DFT results

| formula | symmetry | theory | result |
|---|---|---|---|
| NpMoO4 | Cmmm | r2SCAN+U | number of electrons in occupied 6d states per Np atom 1.5; centre of gravity of the occupied Np 6d states with respect to the top of the valence band -5.05 eV; number of electrons in occupied 5f states per Np atom 3.6; centre of gravity of the occupied Np 5f states with respect to the top of the valence band -2.22 eV; number of electrons in occupied 4d states per Mo atom 4.0; centre of gravity of the occupied Mo 4d states with respect to the top of the valence band -3.29 eV |
| Ti2Ni2AlSb | I-42d | r²SCAN | number of electrons in occupied 3d states per Ti atom 2.9; centre of gravity of the occupied Ti 3d states with respect to the top of the valence band -1.50 eV; number of electrons in occupied 3d states per Ni atom 8.8; centre of gravity of the occupied Ni 3d states with respect to the top of the valence band -2.20 eV; number of electrons in occupied 3p states per Al atom 2.6; centre of gravity of the occupied Al 3p states with respect to the top of the valence band -1.92 eV |